Computed values

| Compound | Symmetry | Case | Theory | Remark | Result |
|---|---|---|---|---|---|
| vanadium aluminium carbide | P63/mmc, #194 | interstitial N (N_i) diffusion | RPBE on rescaled r2SCAN geometries | not checked against measurements | migration barrier for 3D diffusion without ZPE correction 3.58 eV; migration energy Em for three-dimensional diffusion including r2SCAN ZPE 3.57 eV |
| perovskite SrHfO3 with 1 Bi for Sr and 1 K for Sr in 8 formula units | - | lowest arrangement found, stress-free, space group Pm, pseudocubic axes a ≤ b ≤ c, single domain at 0 K and fixed strain | DFT-LDA | not checked against measurements; the cell is polar, so this may be a frozen ferroelectric's response | effective dielectric constant along the a axis over a ±1 MV/cm field range 48.5; ΔPa at E = 1 MV/cm 4.20 μC/cm²; a-axis stored energy density U at 1 MV/cm 2.22 J/cm³ |
| chlorinated (0001) surface of α-Al2O3 carrying 5.1 terminal (singly bonded) Cl and 5.1 bridging OH per nm² | - | surface O atom (bonded to 3 Al, and to Zn of the adsorbate; 2.7 Å below the adsorbate-free surface's top heavy atom; one of 2 alike) beside the adsorbed product of the step O-H* + ZnEt2 → O-ZnEt* + C2H6, areal coverage of 0.73 per square nanometer | r2SCAN on r2SCAN+rVV10 geometries | the product may have lower forms | Q_Bader of O (ground state) -1.62 e; Bader charge on core-ionised O, counting the hole's positive charge -0.95 e; spread of the O 1s initial-state shifts across like atoms (highest minus lowest) 0.11 eV |
| wurtzite GaN | P63mc | Li on Ga's site next to Si on Ga's site, charge 0, Cs symmetry, local vibrational mode: the highest of 11, mainly a stretch of N-Si | r²SCAN | - | normalized kinetic energy distribution (KED) weight in the mode for a neighboring N atom 1.73 Å away from the defect's Si 0.71; kinetic energy distribution (KED) fraction for the Si atom in the defect 0.23; inclination to the c axis of the motion of the silicon atom in the defect 6 ° |
| pristine NiAl(110) | - | ordered monolayer of the thiol C12H10S (R-SH → RS* + ½ H2, R = biphenyl-4-yl), 4.33 × 10¹⁴ molecules/cm², 2 per cell | rev-vdW-DF2 | this kind of calculation missed its lab check | film thickness from the topmost atom of the uncoated substrate to the topmost atom of the monolayer, ignoring hydrogen 9.6 Å |
| clean Pt(111) surface | - | F atom (bonded to Pt of the surface; one of 2 alike) of reacted XeF2 (split into Xe (on Pt) and 2 × F (on Pt)), areal coverage of 0.94 per square nanometer | r2SCAN ΔSCF on r2SCAN+rVV10 geometries | its lab check passed, but had no case like this; other products may be lower | binding energy of the F 1s photoemission line (zero at the Fermi level, calibrated using one measured line) 681.40 eV |
| Br/Mo(100) with 5.1 Br atoms nm⁻² adsorbed on the originally clean surface | - | reaction HBr(g) → Br(surface) + 1/2 H2(g), 0.79 nm^2 surface supercell | rev-vdW-DF2//r2SCAN+rVV10 | r2SCAN+rVV10 missed its lab check; r2SCAN+rVV10's magnetism here may be an artefact | coverage-averaged reaction energy, 0 → this coverage -2.50 eV |
| Si at the Σ13 (510) symmetric tilt grain boundary about [001] in fcc Al | - | solute on the Al site 1.1 Å away from the interface plane, boundary area of 1.22 nm² per solute atom | r²SCAN | this method missed its lab check | dopant or impurity segregation energy, bulk Al substitutional site as zero (negative if trapped) -0.29 eV |
| bare (001) surface of the monoclinic polymorph of HfO2 | - | ordered monolayer of the sulfonic acid C10H5F17O3S (R-SO3H → RSO3* + H*, R = 1H,1H,2H,2H-perfluorodecyl, H* on a surface anion), 3.79 × 10¹⁴ molecules/cm², 1 per cell | optB88-vdW on rev-vdW-DF2 geometries | this kind of calculation missed its lab check; such changes were mostly too negative; the surface may rebuild to a lower form | work function change upon coating (vacuum level shift, no band bending) 0.26 eV |
| SiHCl3* → SiHCl2* + Cl* on Si-terminated PtSi(011) (b < a < c) with 15.8 Si nm⁻² preadsorbed | - | cell cross-section 1.58 nm^2 | harmonic transition-state theory on optB88-vdW//rev-vdW-DF2 | the same calculation in rev-vdW-DF2 missed its lab check on clean surfaces' barriers; the search may have missed a lower arrangement of the layer; the saddle is mainly another motion than the bond's breaking | log10 of the rate constant of the forward reaction in s⁻¹ at 200 °C 7.2; log10 of the rate constant of the forward reaction in s⁻¹ at 300 °C 8.1; log10 of the rate constant of the forward reaction in s⁻¹ at 400 °C 8.7; base-10 logarithm of the reactive sticking coefficient at 300 °C -3.5 |
| non-crystalline GeSe2 | - | reaction Ge-Se + HF → Ge-F + H-Se of one molecule with one Ge-Se bond, site-averaged over 3 representative bonds | PBE0-D3(BJ) on r2SCAN+rVV10 geometries | the same calculation in r2SCAN+rVV10 missed its lab check on reaction energies; a learned potential made the glass; at some sites it includes a lasting rearrangement of the glass | overall reaction energy from the free gas molecule and guest-free glass to the product (negative if downhill) 0.41 eV |
| Pd hopping along the coincidence-site interface of Cu(111) with Si-terminated cubic 3C-SiC(111) | - | domain-matched at 13:9 surface unit cells, 13.9° twist, SiC carrying strains of -1.4% and -1.4% | GGA-PBEsol | the same calculation in r2SCAN missed its lab check; an idealized interface | Q ∥ [-101] (incl. any defect formation) 1.96 eV; Q ∥ [1-21] (incl. any defect formation) 1.96 eV; minimum activation energy over directions, referenced to bulk diffusion -0.25 eV; ΔQ + E_seg for the direction of lowest activation energy, with ΔQ = Qgb − Q_bulk -0.50 eV |
| bixbyite yttrium(III) oxide | - | Hf_Y–O_i complex, charge 0, spin 1/2, on the Y site with 6 O at a mean 2.28 Å, about C1 symmetry, nucleus: O with 1 O at 2.16 Å, 1 Hf at 2.18 Å and 3 Y at 2.27 to 2.49 Å, 2.16 Å from the atom with the most spin | r2SCAN on HSE06 geometries | this charge is never the stable one | ¹⁷O quadrupole coupling constant -4.89 MHz; site spin magnetisation (Voronoi-cell integration) 0.348 electrons |
| non-crystalline In-Zn oxide of metal composition In:Zn = 1:5 | - | O atom (bonded to 1 In and 3 Zn at 1.93 to 2.26 Å), sample 4, generated by quenching, no defect introduced | r²SCAN | such values missed their lab check; a learned potential made the glass | C_Q(¹⁷O) -1.22 MHz; quadrupolar asymmetry parameter ηQ 0.18 |
| an extra O atom in amorphous Ru72B28 | - | mean over cells, without zero-point energy | r²SCAN | not checked against measurements; a most stable site has a host atom moved to another place, and a lower one may have been missed; an unconverged hop may be higher; leaves out a cell with no converged saddle; for H in metallic glasses such barriers are mostly above the measured ones; a learned potential made the glass | diffusion energy barrier 1.74 eV |
| w-aluminium nitride | - | Ga_Al–N_i complex, charge +1, spin 1, about Cs symmetry, nucleus: N with 1 N at 1.27 Å and 2 Al at 1.88 Å, part of the defect, 1.27 Å from the atom with the most spin | r2SCAN on HSE06 geometries | - | CQ(¹⁴N) -1.49 MHz; site spin magnetisation (Voronoi-cell integration) 0.767 electrons |